Simulation summary

Slip along [0001] on the (11-20) plane of CoSn [P6/mmm, No. 191] (interlayer distance across the slip plane: 1.31 Å) was studied in PBEsol on r²SCAN geometries (remark: not checked against measurements), where its unstable stacking fault energy (relaxed only along the normal) equals 2350 mJ/m².